Calculated properties

[DFT-r2SCAN] Au2Rh6Hf (Immm, no. 71): near-Fermi-level density of states (DOS, window half-width ≈ 0.2 eV) = 1.115 states/eV per atom
[DFT-PBEsol] CuGePS (R3m), +1.5% shear strain between [0001] and [1-100]: near-Fermi-level density of states (DOS, window half-width ≈ 0.2 eV) = 0.085 states/eV per atom, strain energy Es = 0.511 meV/atom, shear stress = 0.591 GPa
[DFT-PBEsol] Pd3InSn2 (P6/mmm), on the lattice of Ni3InSn2: near-Fermi-level density of states (DOS, window half-width ≈ 0.2 eV) = 0.258 states/eV per atom, Voigt–Reuss–Hill shear modulus = 81.74 GPa, Hill-averaged Young's modulus = 223.3 GPa, elastic stiffness coefficient c11 = 403.0 GPa, elastic stiffness coefficient c12 = 244.9 GPa, elastic stiffness coefficient c13 = 193.1 GPa
[DFT-r2SCAN] Co2AuCu2In (P3m1): near-Fermi-level density of states (DOS, window half-width ≈ 0.2 eV) = 0.784 states/eV per atom, spin polarization P close to the Fermi level = -60.71 %, largest atomic spin magnetic moment = 1.567 μ_B